We ran transition-state theory on rev-vdW-DF2//r²SCAN+rVV10 on the reaction HfCp(NMe2)3 → C11H22HfN3* + H* (by C-H scission; HfCp(NMe2)3 = (cyclopentadienyl)tris(dimethylamido)hafnium) at a full inhibitor layer of hexafluoroacetylacetone (enol) (bound by Hhfac → C5HO2F6* + ½ H2; 2.0 per nm²), less one molecule per cell, on bare W(110) surface (10 Pa gas pressure, 1.48 nm² cell) (remark: not checked against measurements; an unconfirmed saddle; assumes that the H is carried off; with estimated vibrations) and found that its log10 of the net rate per site in s⁻¹ at 150 °C, for this reaction in the absence of competing ones is 0.1, its log10 of the net rate per site in s⁻¹ at 250 °C, for this reaction in the absence of competing ones is 2.6 and its log10 of the net rate per site in s⁻¹ at 350 °C, for this reaction in the absence of competing ones is 3.5.
When the reaction O-H* + HfCp(NMe2)3 → O-Hf(C5H5)(NMe2)2* + HNMe2 (HfCp(NMe2)3 = (cyclopentadienyl)tris(dimethylamido)hafnium) at a full inhibitor layer of trichloro(propyl)silane (bound by Si(nPr)Cl3 + H* → SiC3H7Cl2* + HCl; 2.5 per nm²) on amorphous HfO2 film surface with an areal OH density of 6.7/nm² (10 Pa gas pressure, 1.19 nm² cell) is calculated with transition-state theory on ωB97M-V//r²SCAN+rVV10 (remark: not checked against measurements; a higher saddle may lie on the way; a spectator ligand has slipped on or left its metal; an unconfirmed saddle; one patch of a glass that a learned potential made; with estimated vibrations), the log10 of the net rate per site in s⁻¹ at 150 °C, for this reaction in the absence of competing ones is -29.0, the log10 of the net rate per site in s⁻¹ at 250 °C, for this reaction in the absence of competing ones is -24.9 and the log10 of the net rate per site in s⁻¹ at 350 °C, for this reaction in the absence of competing ones is -22.0.
When the reaction RuCp2 → C10H9Ru* + H* (by C-H scission; RuCp2 = bis(cyclopentadienyl)ruthenium) at a full inhibitor layer of ethanol (bound by EtOH → C2H5O* + ½ H2; 4.7 per nm²) on bare Cu(111) surface (10 Pa gas pressure, 1.48 nm² cell) is calculated with transition-state theory on r²SCAN+rVV10 (remark: not checked against measurements; an unconfirmed saddle; assumes that the H is carried off; the inhibitors move aside, over an unknown barrier; with estimated vibrations), the log10 of the net rate per site in s⁻¹ at 150 °C, for this reaction in the absence of competing ones is -12.0, the log10 of the net rate per site in s⁻¹ at 250 °C, for this reaction in the absence of competing ones is -9.7 and the log10 of the net rate per site in s⁻¹ at 350 °C, for this reaction in the absence of competing ones is -8.0.
When the reaction O-[C3H9Si]* + MoO2Cl2 → O-MoO2Cl* + [C3H9Si]Cl at a full inhibitor layer of hexamethyldisilazane (bound by SiMe3(NHSiMe3) + H* → SiC3H9* + SiC3H11N; 2.8 per nm²), less one molecule per cell, on amorphous SiO2 film surface with an areal OH density of 4.1/nm² (10 Pa gas pressure, 1.45 nm² cell) is calculated with transition-state theory on optB88-vdW//r²SCAN+rVV10 (remark: not checked against measurements; one patch of a glass that a learned potential made; the slab has a lower form; with estimated vibrations), the log10 of the net rate per site in s⁻¹ at 250 °C, for this reaction in the absence of competing ones is -9.1, the log10 of the net rate per site in s⁻¹ at 400 °C, for this reaction in the absence of competing ones is -7.1 and the log10 of the net rate per site in s⁻¹ at 550 °C, for this reaction in the absence of competing ones is -5.8.
We ran transition-state theory on HSE06-D3(BJ)//r²SCAN+rVV10 on the reaction O-H* + MoCl5 → O-MoCl4* + HCl at a full inhibitor layer of bis(dimethylamino)dimethylsilane (bound by SiMe2(NMe2)2 + H* → SiC4H12N* + C2H7N; 2.3 per nm²) on hydroxylated ZrO2(-111) in the monoclinic phase, with 4.5 bridging OH/nm² (10 Pa gas pressure, 1.33 nm² cell) (remark: not checked against measurements; a structure isn't fully relaxed; from a constrained structure, not a true saddle; the final products' energy is unknown; the reference layer relaxed to a lower form; with estimated vibrations) and found that its log10 of the net rate per site in s⁻¹ at 250 °C, for this reaction in the absence of competing ones is -27.7, its log10 of the net rate per site in s⁻¹ at 400 °C, for this reaction in the absence of competing ones is -21.6 and its log10 of the net rate per site in s⁻¹ at 550 °C, for this reaction in the absence of competing ones is -17.7.
We ran transition-state theory on rev-vdW-DF2//r²SCAN+rVV10 on the reaction C2H2N3* + H2 → triazole + H* at a full inhibitor layer of 1,2,4-triazole (bound by triazole + OH* → C2H2N3* + H2O; 2.7 per nm²) on amorphous Al2O3 film surface with an areal OH density of 7.2/nm² (10 Pa gas pressure, 1.11 nm² cell) (remark: r2SCAN+rVV10 missed its lab check on layers' densities and losses; one patch of a glass that a learned potential made; the slab has a lower form) and found that its log10 of the net rate per site in s⁻¹ at 150 °C, for this reaction in the absence of competing ones is -28.0, its log10 of the net rate per site in s⁻¹ at 250 °C, for this reaction in the absence of competing ones is -22.1, its log10 of the net rate per site in s⁻¹ at 350 °C, for this reaction in the absence of competing ones is -18.1 and its log10 of the net rate per site in s⁻¹ at 450 °C, for this reaction in the absence of competing ones is -15.3.
When the reaction RuO4 → RuO3* + O* at a full inhibitor layer of benzotriazole (bound by benzotriazole → C6H5N3*; 1.9 per nm²) on bare Ru(0001) surface (10 Pa gas pressure, 1.57 nm² cell) is calculated with transition-state theory on r²SCAN+rVV10 (remark: not checked against measurements; from a constrained structure, not a true saddle; with estimated vibrations), the log10 of the net rate per site in s⁻¹ at 150 °C, for this reaction in the absence of competing ones is 4.3, the log10 of the net rate per site in s⁻¹ at 250 °C, for this reaction in the absence of competing ones is 4.3 and the log10 of the net rate per site in s⁻¹ at 350 °C, for this reaction in the absence of competing ones is 4.2.
When the reaction Si(nBu)(OH)3 → C4H11O3Si* + H* (by O-H scission, with the H going to the surface's N; Si(nBu)(OH)3 = butyltrihydroxysilane) on clean (100)-oriented TiN surface (10 Pa gas pressure, 1.16 nm² cell) is calculated with transition-state theory on optB88-vdW//r²SCAN+rVV10 (remark: r2SCAN+rVV10 missed its lab check on sticking probabilities; the product can fall back, so it assumes a further step that takes 1 s), the log10 of the net rate per site in s⁻¹ at 150 °C, for this reaction in the absence of competing ones is 2.4, the log10 of the net rate per site in s⁻¹ at 250 °C, for this reaction in the absence of competing ones is 2.1, the log10 of the net rate per site in s⁻¹ at 350 °C, for this reaction in the absence of competing ones is -0.4 and the log10 of the net rate per site in s⁻¹ at 450 °C, for this reaction in the absence of competing ones is -2.5.
We ran transition-state theory on r²SCAN+rVV10 on the reaction Hf(NMe2)4 → C8H23HfN4* + H* (by C-H scission; Hf(NMe2)4 = tetrakis(dimethylamido)hafnium) at a full inhibitor layer of aniline (bound by aniline → C6H6N* + ½ H2; 2.6 per nm²) on bare Mo(110) surface (10 Pa gas pressure, 1.54 nm² cell) (remark: not checked against measurements; a product has no bond to the surface, and might desorb; assumes that the H is carried off; with estimated vibrations) and found that its log10 of the net rate per site in s⁻¹ at 150 °C, for this reaction in the absence of competing ones is -14.2, its log10 of the net rate per site in s⁻¹ at 250 °C, for this reaction in the absence of competing ones is -12.7 and its log10 of the net rate per site in s⁻¹ at 350 °C, for this reaction in the absence of competing ones is -11.6.
We ran transition-state theory on rev-vdW-DF2//r²SCAN+rVV10 on the reaction [C5H7O2]* + Mo(NtBu)2(NMe2)2 → NMe2* + [C5H7O2]Mo(NtBu)2(NMe2) (Mo(NtBu)2(NMe2)2 = bis(tert-butylimido)bis(dimethylamido)molybdenum) at a full inhibitor layer of acetylacetone (enol) (bound by Hacac + NH2* → C5H7O2* + NH3; 3.4 per nm²), less one molecule per cell, on amorphous Si3N4 film surface with NH2 and NH site densities of 4.3 and 4.3 nm⁻², respectively (10 Pa gas pressure, 1.16 nm² cell) (remark: not checked against measurements; crowded by its periodic images; from a constrained structure, not a true saddle; its edge-sharing tetrahedra may be unusually reactive; one patch of a glass that a learned potential made; the final products' energy is unknown; the slab has a lower form; with estimated vibrations) and found that its log10 of the net rate per site in s⁻¹ at 150 °C, for this reaction in the absence of competing ones is -50.5, its log10 of the net rate per site in s⁻¹ at 250 °C, for this reaction in the absence of competing ones is -41.9 and its log10 of the net rate per site in s⁻¹ at 350 °C, for this reaction in the absence of competing ones is -36.0.
We ran transition-state theory on optB88-vdW//r²SCAN+rVV10 on the reaction C6H11O* + H* → C6H12O at a full inhibitor layer of 3-hexyne (bound by hexyne + H* → C6H11*; 2.8 per nm²) on Cu2O(100) model of the Cu native oxide, with 5.6 bridging OH sites per nm² (A = 1.43 nm² per cell) (remark: r2SCAN+rVV10 missed its lab check on layers' densities and losses) and found that its log10 of the net rate per site in s⁻¹ at 150 °C, for this reaction in the absence of competing ones is -15.2, its log10 of the net rate per site in s⁻¹ at 250 °C, for this reaction in the absence of competing ones is -8.6, its log10 of the net rate per site in s⁻¹ at 350 °C, for this reaction in the absence of competing ones is -4.1 and its log10 of the net rate per site in s⁻¹ at 450 °C, for this reaction in the absence of competing ones is -0.9.
We ran transition-state theory on ωB97M-V//r²SCAN+rVV10 on the reaction [C2H3O2]* + MoO2Cl2 → Cl* + [C2H3O2]MoO2Cl* at a full inhibitor layer of acetic acid (bound by AcOH + OH* → C2H3O2* + H2O; 4.1 per nm²), less one molecule per cell, on amorphous TiO2 film surface with an areal OH density of 4.1/nm² (10 Pa gas pressure, 1.46 nm² cell) (remark: not checked against measurements; from a constrained structure, not a true saddle; one patch of a glass that a learned potential made; the product can fall back, so it assumes a further step that takes 1 s; with estimated vibrations) and found that its log10 of the net rate per site in s⁻¹ at 250 °C, for this reaction in the absence of competing ones is -8.7, its log10 of the net rate per site in s⁻¹ at 400 °C, for this reaction in the absence of competing ones is -9.9 and its log10 of the net rate per site in s⁻¹ at 550 °C, for this reaction in the absence of competing ones is -10.6.